Within HSE12s, Zr6RuTe2 (P-62m) is found to have a calculated band gap of 0.00 eV.
the (11-20) intermetallic FePd3 surface (R-3m, no. 166) (8.2 Å thin film) was studied in r2SCAN+rVV10, where its calculated band gap equals 0.00 eV. In the lab, bulk FePd3 (Pm-3m) shows a band gap of 0 eV (a metal, no gap).
The (100) surface plane of rubidium zinc indium arsenide RbZnInAs2 (C2/m, no. 12) (20.2 Å thin film) was studied in SG4, where its calculated band gap equals 0.32 eV.
Within HSE06, CN (Pnnm, no. 58) is found to have a calculated band gap of 5.22 eV.
Within HSE12, IrPd2Sn4 (R-3m) is found to have a calculated band gap of 0.00 eV.
ordered CoPTe0.25Se0.75 (Pc, no. 7) was studied in HSEsol, where its calculated band gap equals 1.25 eV.
the platinum nickel germanide PtNiGe (P4/nmm, no. 129) was studied in PBEsol+DMFT, where its calculated band gap equals 0.00 eV.
The (100) surface of Zr3SiN (Cmcm) (6.9 Å film) was studied in PBEsol, where its calculated band gap equals 0.00 eV.